monoclinic Sn2SiSe4 [Cm]
functional: r2SCAN+rVV10
calculated direct band gap: 0.84 eV
calculated band gap in the presence of spin-orbit coupling: 0.45 eV

orthorhombic Ti2NiCu3 [Fddd]
functional: r²SCAN
perceptual lightness L*: 78
CIELAB a*: -1
CIELAB b*: -2
C*: 3